First-principles data

Cr2MnO4 (Pnma) was studied in r²SCAN+U, where its max. atomic-sphere spin moment ms equals 4.29 Bohr magnetons and its energy by which the best altermagnetic configuration is favored over the best non-altermagnetic one equals -27 meV per magnetic atom.
CrBeKS3 (Cmcm) was studied in r2SCAN, where its max. atomic-sphere spin moment ms equals 2.78 Bohr magnetons, its average spin splitting within 1 eV below the valence band maximum equals 0.015 eV, its avg. spin splitting (CBM to CBM + 1 eV) equals 0.003 eV and its energy by which the best altermagnetic configuration is favored over the best non-altermagnetic one equals 0.1 meV per magnetic atom.